Fe-Zn-Al compound Fe₂ZnAl (space group I4̄m2), cadmium substitutional on zinc, 1 of 9 replaced by PBEsol => mean density of states in a window of roughly ±0.4 eV centred on EF 0.704 states/eV per atom, spin polarisation near the Fermi level -36.65 %, M_tot per cell 37.56 μB, maximum spin magnetic moment on a single atom 2.208 μB
Ba-Ca-Mg compound Ba₄Ca₃Mg (space group P4/mmm), neutral hydrogen interstitial defect, cell size N_atoms = 32 by HSE06 => mean density of states in a window of roughly ±0.4 eV centred on EF 1.087 states/eV per atom
Au-Sn-Bi compound Au₃Sn₂Bi₂ (space group C2/m), arsenic substitutional on bismuth, 25% As doping by PBEsol => mean density of states in a window of roughly ±0.4 eV centred on EF 0.417 states/eV per atom
Mg-Pd-Sn compound Mg₄Pd₅Sn₆ (space group Cm), lead substitutional on magnesium (site 3 of 4), 1 of 12 replaced by SOGGA11 => mean density of states in a window of roughly ±0.4 eV centred on EF 0.388 states/eV per atom
Zr-V-Ni-Al compound Zr₁₃V₂Ni₁₂Al₃ (space group P1), near configuration by HISS => mean density of states in a window of roughly ±0.4 eV centred on EF 0.493 states/eV per atom, spin polarisation near the Fermi level -2.72 %, M_tot per cell 4.198 μB, maximum spin magnetic moment on a single atom 2.645 μB
Sc-Zn compound ScZn₂ (space group P6₃/mmc) by AM05 => mean density of states in a window of roughly ±0.4 eV centred on EF 0.872 states/eV per atom
NbWGe₂Si₂ (space group P4mm), neutral missing germanium atom (next to 4 Ge, 1 Nb, 1 Si and 4 W), cell size N_atoms = 24 by HSE06 => mean density of states in a window of roughly ±0.4 eV centred on EF 0.313 states/eV per atom
TaTi₅C₄Si₂ (space group P3̄m1), neutral missing titanium atom (site 3 of 3), cell size N_atoms = 48 by mBEEF => mean density of states in a window of roughly ±0.4 eV centred on EF 0.332 states/eV per atom
Ni-Cu compound NiCu₇ (space group P2/m), neutral missing copper atom (site 4 of 5), cell size N_atoms = 32 by HSE03 => mean density of states in a window of roughly ±0.4 eV centred on EF 0.303 states/eV per atom
Ti₈CN₃ (space group P4̄m2) by r2SCAN => mean density of states in a window of roughly ±0.4 eV centred on EF 0.484 states/eV per atom
α-Sn (space group Fd3̄m), substitutional rhenium, 1 of 32 replaced by SG4 (remark: doubtful) => mean density of states in a window of roughly ±0.4 eV centred on EF 0.265 states/eV per atom
Pd-Zn-In compound Pd₆ZnIn₅ (space group C2/m) by HISS => mean density of states in a window of roughly ±0.4 eV centred on EF 0.258 states/eV per atom
Ni-In-Sn compound Ni₃InSn₂ (space group P6/mmm), neutral missing tin atom, cell size N_atoms = 36 by r2SCAN => mean density of states in a window of roughly ±0.4 eV centred on EF 0.448 states/eV per atom
Zr-Pd-Bi compound ZrPd₆Bi (space group P4/mmm), neutral antisite bismuth on the zirconium sublattice, cell size N_atoms = 32 by r2SCAN => mean density of states in a window of roughly ±0.4 eV centred on EF 0.434 states/eV per atom
Ta5Ru6Cu (space group Immm), neutral H interstitial, 24-atom cell by r2SCAN => mean density of states in a window of roughly ±0.4 eV centred on EF 0.527 states/eV per atom
Ge₃SiC₄ (space group Pm), tin substitutional on silicon, 1 of 4 replaced by r2SCAN => mean density of states in a window of roughly ±0.4 eV centred on EF 0.233 states/eV per atom